- Sm2CF2 [P-3m1]: DFT (r2SCAN) electrons per atom (filled shells, Sm 5d) 1.6, band centre from the valence band top (filled shells, Sm 5d) -2.66 eV, electrons per atom (filled shells, C 2p) 3.4, band centre from the valence band top (filled shells, C 2p) -0.51 eV, electrons per atom (filled shells, F 2p) 5.5, band centre from the valence band top (filled shells, F 2p) -6.46 eV
- SrRh4Zn8 [I4/mmm]: DFT (r2SCAN) electrons per atom (filled shells, Rh 4d) 8.8, band centre from the Fermi level (filled shells, Rh 4d) -2.28 eV, electrons per atom (filled shells, Zn 3d) 10, band centre from the Fermi level (filled shells, Zn 3d) -7.35 eV
- La6AsP5 [C2/m]: r²SCAN+rVV10 electrons per atom (filled shells, La 5d) 1.9, electrons per atom (filled shells, La 4f) 0.2, band centre from the Fermi level (filled shells, La 4f) -1.14 eV, electrons per atom (filled shells, As 4s) 1.6, band centre from the Fermi level (filled shells, As 4s) -9.45 eV, electrons per atom (filled shells, As 4p) 3.9
- K2LaNpO6 [Fm-3m]: DFT (r2SCAN) electrons per atom (filled shells, K 3p) 6.0, band centre from the valence band top (filled shells, K 3p) -12.11 eV, electrons per atom (filled shells, La 5d) 1.1, band centre from the valence band top (filled shells, La 5d) -2.28 eV, electrons per atom (filled shells, La 4f) 0.3, band centre from the valence band top (filled shells, La 4f) -1.30 eV